DFT results

## cubic intermetallic AuIn2 (space group Fm-3m), [001], [110] shear strain component = +3.6%
HSE06 results
shearing stress (τ): 0.483 GPa

## monoclinic lithium niobium oxide (LiNb13O33) (space group C2/m), [100], [010] shear strain component = +1.5%
PET-OMat-S+D3(BJ) (machine-learned potential) results
shearing stress (τ): 0.206 GPa